Simulation summary

With r²SCAN ΔSCF on r²SCAN+rVV10 geometries, we obtain for an N atom (in ClH3NSi; bonded to 2 H and Si; accepting an H bond from N) of the adsorbed product of the step N-SiHCl2* + NH3 → N-SiHCl(NH2)* + HCl (earlier: SiHCl3 binds at N-H and loses Cl as HCl) on β-Si3N4(0001) with 6.0 NH2 and 6.0 NH per nm² (coverage 0.67 per nm²) (remark: its lab check passed, but had no case like this; the product may have lower forms) a N 1s binding energy (referenced to the vacuum level of the adsorbate-free surface, calibrated to one measured line) of 403.39 eV, a XPS chemical shift of N 1s from the substrate component of 2.97 eV, an initial-state contribution to the N 1s core-level shift relative to the substrate peak of 1.63 eV and a final-state component of the N 1s CLS (referenced to the substrate line) of 1.34 eV.